DFT results

At the hybrid DFT (HSE06) level, RbNaZn2Sb2 (P-3m1) shows a calculated band gap of 1.43 eV.
According to DFT (r2SCAN), Ga3Zn3Zr2 (No. 47) has a states at the Fermi level per eV per atom of its element (Zr 4d) of 0.62, a states at the Fermi level per eV per atom of its element (Zn 3d) of 0.010, a states at the Fermi level per eV per atom of its element (Ga 4s) of 0.010 and a states at the Fermi level per eV per atom of its element (Ga 4p) of 0.14.